Computed values

DFT-HSE06 run on gallium(III) nitride, substitutional lithium on the gallium site next to substitutional aluminum on the gallium site (LiGa–AlGa), charge 0, spin 1, about C1 symmetry finished: net spin on all the Al atoms = 0.00 electrons, net spin on all the Ga atoms = -0.04 electrons, net spin on all the Li atoms = 0.06 electrons, net spin on all the N atoms = 1.98 electrons
DD-PBE0 on HSE06 geometries run on sapphire (aluminium oxide), cobalt interstitial defect (Co_i), charge 0, spin 1/2, about C1 symmetry (remark: this charge is never the stable one) finished: net spin on all the Al atoms = -0.14 electrons, net spin on all the Co atoms = 1.16 electrons, net spin on all the O atoms = -0.03 electrons
DFT-HSE06 run on aluminum nitride, substitutional titanium on the aluminum site next to substitutional scandium on the aluminum site (TiAl–ScAl), charge -1, spin 1, about Cs symmetry finished: net spin on all the Al atoms = 0.14 electrons, net spin on all the N atoms = 0.23 electrons, net spin on all the Sc atoms = 0.20 electrons, net spin on all the Ti atoms = 1.43 electrons
PBEsol on HSE06 geometries run on hafnium orthosilicate (space group I41/amd), missing oxygen atom next to substitutional aluminum on the silicon site (VO–AlSi), charge 0, spin 1/2, about Cs symmetry finished: net spin on all the Al atoms = 0.39 electrons, net spin on all the Hf atoms = 0.28 electrons, net spin on all the O atoms = 0.33 electrons, net spin on all the Si atoms = 0.01 electrons
DD-PBE0 on HSE06 geometries run on carbon (space group Fd-3m), magnesium substitutional next to an aluminum substitutional (MgC–AlC), charge +1, spin 1, about C3v symmetry finished: net spin on all the Al atoms = 0.00 electrons, net spin on all the C atoms = 1.90 electrons, net spin on all the Mg atoms = 0.10 electrons
DD-PBE0 on HSE06 geometries run on h-boron nitride (space group P63/mmc), substitutional oxygen on the nitrogen site next to substitutional aluminum on the boron site (ON–AlB), at the measured lattice, charge 0, spin 1/2, about Cs symmetry finished: net spin on all the Al atoms = 0.27 electrons, net spin on all the B atoms = 0.42 electrons, net spin on all the N atoms = 0.26 electrons, net spin on all the O atoms = 0.06 electrons
DFT-HSE06 run on zircon-type ZrSiO4, substitutional fluorine on the oxygen site next to substitutional aluminum on the silicon site (FO–AlSi), charge -1, spin 1/2, about Cs symmetry finished: net spin on all the Al atoms = 0.00 electrons, net spin on all the F atoms = 0.04 electrons, net spin on all the O atoms = 0.18 electrons, net spin on all the Si atoms = 0.02 electrons, net spin on all the Zr atoms = 0.76 electrons
DD-PBE0 on HSE06 geometries run on HfZrO4 (space group Pc), Al on Zr's site next to F on O's site, polar orthorhombic phase, Hf and Zr in alternate (001) planes, charge -1, spin 1/2, on the O site with 1 Hf and 2 Zr at a mean 2.11 Å, about C1 symmetry finished: net spin on all the Al atoms = 0.00 electrons, net spin on all the F atoms = 0.05 electrons, net spin on all the Hf atoms = 0.16 electrons, net spin on all the O atoms = 0.27 electrons, net spin on all the Zr atoms = 0.52 electrons
DFT-HSE06 run on rutile stannic oxide (space group P42/mnm), substitutional aluminum on the tin site next to substitutional aluminum on the tin site (AlSn–AlSn), charge 0, spin 1, about C1 symmetry finished: net spin on all the Al atoms = -0.02 electrons, net spin on all the O atoms = 2.04 electrons, net spin on all the Sn atoms = -0.03 electrons
r2SCAN on HSE06 geometries run on 4H-SiC (space group P63mc), Al on Si's site next to Mg on Si's site, 4H polytype, charge 0, spin 3/2, on the hexagonal site of Si and the quasi-cubic site of Si, about Cs symmetry finished: net spin on all the Al atoms = 0.01 electrons, net spin on all the C atoms = 2.78 electrons, net spin on all the Mg atoms = 0.15 electrons, net spin on all the Si atoms = 0.06 electrons
PBEsol on HSE06 geometries run on β-gallia (space group C2/m), substitutional calcium on the gallium site next to substitutional aluminum on the gallium site (CaGa–AlGa), charge 0, spin 1/2, on the Ga site with 6 O at a mean 2.00 Å and the Ga site with 6 O at a mean 2.00 Å, about C1 symmetry finished: net spin on all the Al atoms = 0.00 electrons, net spin on all the Ca atoms = 0.00 electrons, net spin on all the Ga atoms = -0.01 electrons, net spin on all the O atoms = 1.02 electrons
DD-PBE0 on HSE06 geometries run on monoclinic ZrO2 (space group P21/c), Al on Zr's site next to F on O's site, charge +1, spin 1/2, on the O site with 3 Zr at a mean 2.09 Å, about C1 symmetry (remark: a lower, rearranged state exists) finished: net spin on all the Al atoms = 0.00 electrons, net spin on all the F atoms = 0.00 electrons, net spin on all the O atoms = 1.03 electrons, net spin on all the Zr atoms = -0.03 electrons